Simulation summary

crystal & space group & system & theory & remark & result \\
\hline
Si & Fd-3m & substitutional B on the Si site at the interstitial-type Frank partial dislocation, Burgers vector 1/3⟨111⟩, line along ⟨110⟩, fault plane (111), core structure: 5/7 ring, with every atom fourfold, one defect per 15.4 Å of line & HSE06 on r2SCAN geometries & the same calculation in r2SCAN missed its lab check; may be wrong, to judge by measurements & binding energy to the dislocation (positive if they attract, charge -1) 0.71 eV \\
Cu & Fm-3m & Fe solute substituting for Cu at the edge dislocation with Burgers vector 1/2⟨110⟩, Burgers vector 1/2⟨110⟩, line along ⟨112⟩, glide plane (111), one defect per 8.7 Å of line & r2SCAN on PBEsol geometries & this method missed its lab check; only the best place tried, as it's hardly bound or is repelled & binding energy to the dislocation (positive if they attract) 0.04 eV \\
Mo & Im-3m & interstitial C at the 1/2⟨111⟩ edge dislocation, Burgers vector 1/2⟨111⟩, line along ⟨112⟩, glide plane (110), one defect per 7.7 Å of line & RPBE on PBEsol geometries & the same calculation in r2SCAN missed its lab check in other metals & binding energy to the dislocation (positive if they attract) 1.52 eV \\
Ti & P63/mmc & interstitial H at the prismatic ⟨a⟩ edge dislocation, Burgers vector 1/3⟨11-20⟩, line along [0001], glide plane (1-100), one defect per 9.2 Å of line & PBEsol & the same calculation in r2SCAN missed its lab check in other metals & binding energy to the dislocation (positive if they attract) 0.17 eV \\
SiC & P63mc & B on C's site at the Si core of the basal 30° Shockley partial, 4H polytype, Burgers vector 1/3⟨1-100⟩, line along ⟨11-20⟩, glide plane (0001), core structure: glide set, with its core atoms paired along the line, one defect per 12.3 Å of line & r2SCAN & this method missed its lab check in Si & binding energy to the dislocation (positive if they attract, Fermi level 0.44 eV above the valence band) 1.60 eV; binding energy to the dislocation (positive if they attract, Fermi level 2.44 eV above the valence band) 0.53 eV \\
Rh & Fm-3m & P on Rh's site at the 1/2⟨110⟩ 60° dislocation, Burgers vector 1/2⟨110⟩, line along ⟨110⟩, glide plane (111), one defect per 8.0 Å of line & RPBE on PBEsol geometries & the same calculation in r2SCAN missed its lab check in other metals & binding energy to the dislocation (positive if they attract) 0.91 eV \\
W & Im-3m & S solute substituting for W at the edge dislocation with Burgers vector 1/2⟨111⟩, Burgers vector 1/2⟨111⟩, line along ⟨112⟩, glide plane (110), one defect per 7.7 Å of line & RPBE on PBEsol geometries & the same calculation in r2SCAN missed its lab check & binding energy to the dislocation (positive if they attract) 2.13 eV \\
GaAs & F-43m & Cr_Ga at the Ga core of the 90° Shockley partial dislocation, Burgers vector 1/6⟨112⟩, line along ⟨110⟩, glide plane (111), core structure: glide set, with the double-period reconstruction, one defect per 16.0 Å of line & dielectric-dependent r2SCAN hybrid on r2SCAN geometries & the same calculation in r2SCAN missed its lab check in Si; includes the potential of a charged line, which depends on the cell & binding energy to the dislocation (positive if they attract, Fermi level at mid-gap, charge +1 at the core and -1 in the bulk) 0.66 eV \\
Ru & P6$_{3}$/mmc & P_Ru at the prismatic ⟨a⟩ edge dislocation, Burgers vector 1/3⟨11-20⟩, line along [0001], glide plane (1-100), one defect per 8.5 Å of line & r2SCAN on PBEsol geometries & this method missed its lab check in other metals & binding energy to the dislocation (positive if they attract) 2.27 eV \\
GaN & P6$_{3}$mc & Al_Ga at an (a+c)-type threading mixed dislocation, Burgers vector 1/3⟨11-23⟩, line along [0001], glide plane (1-100), lowest core structure found, one defect per 10.4 Å of line & r2SCAN & this method missed its lab check in Si; may not be converged with the cell's size; the clean core glided as it trapped holes & binding energy to the dislocation (positive if they attract, Fermi level 0.5 eV above the valence band) 0.12 eV; binding energy to the dislocation (positive if they attract, Fermi level 1.99 eV above the valence band) 0.12 eV \\
Co & P6$_{3}$/mmc & germanium solute on a cobalt site at an edge ⟨a⟩ dislocation on the basal plane, Burgers vector 1/3⟨11-20⟩, line along ⟨1-100⟩, glide plane (0001), one defect per 8.7 Å of line & r2SCAN on RPBE geometries & this method missed its lab check in other metals; this method wrongly puts fcc cobalt below hcp & binding energy to the dislocation (positive if they attract) -0.10 eV \\
Ir & Fm-3m & Cu solute substituting for Ir at the edge dislocation with Burgers vector 1/2⟨110⟩, Burgers vector 1/2⟨110⟩, line along ⟨112⟩, glide plane (111), one defect per 9.4 Å of line & r2SCAN on PBEsol geometries & this method missed its lab check in other metals & binding energy to the dislocation (positive if they attract) 0.61 eV \\
Ge & Fd-3m & Al_Ge at the 30° Shockley partial, Burgers vector 1/6⟨112⟩, line along ⟨110⟩, glide plane (111), core structure: glide set, with its core atoms paired along the line, one defect per 16.1 Å of line & dielectric-dependent r2SCAN hybrid on r2SCAN geometries & the same calculation in r2SCAN missed its lab check in Si; an electronic state is unsure & binding energy to the dislocation (positive if they attract, charge -1) 0.23 eV \\